First-principles data

Formula  Case  Method  Remark  Nuclear quadrupole coupling constant C_Q of ⁷¹Ga [MHz]  EFG asymmetry parameter η
amorphous InGaZnO4 of low density (5.24 g/cm³)  Ga atom (bonded to 4 O; 3.29 Å from the defect) at interstitial H (charge -1; as a hydroxyl; nearest metals Zn at 2.6 Å, In at 2.7 Å, In at 2.7 Å, Ga at 3.0 Å and Ga at 3.3 Å)  r²SCAN  such values missed their lab check; a learned potential made the glass; metals trap two of the electrons, and in HSE06 such forms are almost never as stable as charge +1; includes a lasting rearrangement of the glass  -14.7  0.85